Calculated properties

Formula; Space group; System; Functional; Remark; Result; experiment
AsSeI; P2₁/c, #14; temp. 300 K; r2SCAN+rVV10; -; "third-order force as a percentage of the second-order force for classical thermal displacements 18; percentage share of four-phonon interactions in the scattering of heat-conducting phonons 10; percentage contribution of tunneling to thermal conductivity 6"; -
Ti₇VN₈ (titanium vanadium nitride); Fm-3m, #225; -; DFT (r2SCAN); -; "Ti-projected mean phonon frequency 253 1/cm; V-projected mean phonon frequency 235 1/cm; N-projected mean phonon frequency 536 1/cm"; -
Ba₂CdB₆O₁₂; R-3, #148; -; DFT (r2SCAN); -; "rms vibrational amplitude of barium in the c direction at 298 K 0.111 Å; r.m.s. amplitude of thermal vibration of Ba transverse to the c-axis at T = 298 K 0.092 Å; rms vibrational amplitude of cadmium in the c direction at 298 K 0.099 Å; r.m.s. amplitude of thermal vibration of Cd transverse to the c-axis at T = 298 K 0.091 Å; rms vibrational amplitude of boron in the c direction at 298 K 0.118 Å; r.m.s. amplitude of thermal vibration of B transverse to the c-axis at T = 298 K 0.085 Å"; -
BaCaAl4O8; Imm2; -; DFT (r2SCAN); signs depend on the cell's orientation; "lattice contribution to the linear electro-optic coefficient r51 -0.71 pm/V; lattice contribution to the linear electro-optic coefficient r13 -0.31 pm/V; lattice contribution to the linear electro-optic coefficient r42 -0.23 pm/V; lattice contribution to the linear electro-optic coefficient r33 -0.60 pm/V; lattice contribution to the linear electro-optic coefficient r23 0.03 pm/V"; -
SrCd₂P₂ (strontium cadmium phosphide); P-3m1, #164; -; DFT (r2SCAN); -; average longitudinal optical (LO) phonon energy 34 meV; -
CoAl₂Cr₃S₈ (cobalt aluminum chromium sulfide); R3m, #160; -; DFT (r2SCAN); -; "first-neighbor distance r(Co–S) 2.27 Å; first-neighbor distance r(Al–S) 2.28 Å; first-neighbor distance r(Cr–S) 2.37 Å"; -
Sr₂SnTe₂S₂; P2₁/m, #11; -; r2SCAN+rVV10; "has imaginary modes; without LO-TO splitting"; highest-frequency Γ mode without LO–TO splitting 355 1/cm; -
layered perovskite K₂ZnF₄; -; temp. 300 K; DFT (r2SCAN); -; "κL along a 2.3 W/m·K; lattice thermal conductivity κl in the b direction 2.3 W/m·K; lattice thermal conductivity along [001] 1.7 W/m·K"; -
RuO(SO₄); C2/c, #15; -; DFT (r2SCAN); -; "first-neighbor distance r(S–O) 1.48 Å; first-neighbor distance r(Ru–O) 1.83 Å"; -
cinnabar (HgS); -; -; hybrid DFT (HSE06); -; "ε∞ 7.06; optical index n 2.66; birefringence 0.272; optical reflectivity at photon energies below Eg 0.205; high-frequency polarizability α∞ 7.61 Å³ per formula unit"; electronic permittivity 6.25 (α, in the basal plane), refractive index 2.9 (vermilion, pigment, visible light), size of the birefringence 0.351 (cinnabar, single crystal, at 589 nm)
Sr₂YMoO₆ (strontium yttrium molybdenum oxide); P2₁/c, #14; -; r2SCAN+U; -; "one-dimensional rms displacement of Sr atoms at 0 K 0.042 Å; one-dimensional rms displacement of Y atoms at 0 K 0.034 Å; one-dimensional rms displacement of Mo atoms at 0 K 0.031 Å; one-dimensional rms displacement of O atoms at 0 K 0.061 Å"; -
CuHg2GaS4; I-4; -; DFT (r2SCAN); -; "average phonon wavenumber 179 1/cm; Debye temperature from the first moment of the phonon density of states 343 K; maximum phonon gap 57 1/cm; zero-point energy (ZPE) 33.3 meV per atom; constant-volume specific heat capacity at 298 K 0.278 J/g·K"; -
NdMnPO; P4/nmm, #129; -; r2SCAN and HSE06; -; highest longitudinal-optic (LO) polar mode frequency 556 1/cm; -
NiAs-type IrSn; -; -; DFT (r2SCAN); -; "vibrational contribution to the free energy at 50 K 23 meV per atom; vibrational contribution to the free energy at 100 K 17 meV per atom; vibrational contribution to the free energy at 200 K -7 meV per atom; vibrational contribution to the free energy at 298 K -43 meV per atom; vibrational contribution to the free energy at 600 K -197 meV per atom; vibrational contribution to the free energy at 1000 K -461 meV per atom"; -
Ba2TiSe4; P21/m; -; r2SCAN+rVV10; -; "vibrational contribution to the free energy at 50 K 24 meV per atom; vibrational contribution to the free energy at 100 K 17 meV per atom; vibrational contribution to the free energy at 200 K -11 meV per atom; vibrational contribution to the free energy at 298 K -49 meV per atom; vibrational contribution to the free energy at 600 K -211 meV per atom; vibrational contribution to the free energy at 1000 K -484 meV per atom"; -
ε1-Cu₃Ge; -; -; DFT (r2SCAN); -; "r.m.s. amplitude of vibration of copper parallel to the a axis at 298 K 0.091 Å; Cu rms displacement from equilibrium along b, ⟨u_b²⟩^(1/2), at 298 K 0.097 Å; rms vibrational amplitude of copper in the c direction at 298 K 0.095 Å; r.m.s. amplitude of vibration of germanium parallel to the a axis at 298 K 0.077 Å; Ge rms displacement from equilibrium along b, ⟨u_b²⟩^(1/2), at 298 K 0.082 Å; rms vibrational amplitude of germanium in the c direction at 298 K 0.087 Å"; -